{"compound": "Lu2MnPd2", "space_group": "P4/mbm", "method": "DFT-r2SCAN", "energy of formation [eV per atom]": -0.70}
{"compound": "Co8Fe14Y7C", "space_group": "Fm-3m, #225", "method": "DFT-r2SCAN", "energy of formation [eV per atom]": -0.09}
{"compound": "FeOF", "space_group": "Amm2, #38", "method": "r²SCAN+rVV10", "energy of formation [eV per atom]": -2.04}
{"compound": "BiSbSi2Se6", "space_group": "R3, #146", "method": "rev-vdW-DF2", "energy of formation [eV per atom]": -0.36}
{"compound": "TiNb2Os3", "space_group": "P2/m", "method": "DFT-r2SCAN", "energy of formation [eV per atom]": -0.40}
{"compound": "Ba5Fe11O23B", "space_group": "P1, #1", "method": "DFT-r2SCAN", "energy of formation [eV per atom]": -2.17}
{"compound": "AlNi3Nb2", "space_group": "R-3m, #166", "method": "DFT-r2SCAN", "energy of formation [eV per atom]": -0.37}
{"compound": "(C3NSCl3)2(Cl2)", "space_group": "P-1", "method": "r²SCAN+D4", "energy of formation [eV per atom]": -0.01}
{"compound": "SnFeSe2", "space_group": "P-3m1, #164", "method": "DFT-PBE", "energy of formation [eV per atom]": -0.31}
{"compound": "YLuTl2O4", "space_group": "P3m1, #156", "method": "r²SCAN+rVV10", "energy of formation [eV per atom]": -2.67}
{"compound": "KRb3Se2", "space_group": "R-3m, #166", "method": "DFT-r2SCAN", "energy of formation [eV per atom]": -1.15}
{"compound": "V3CO3", "space_group": "Pm-3m", "method": "DFT-PBE", "energy of formation [eV per atom]": -1.63}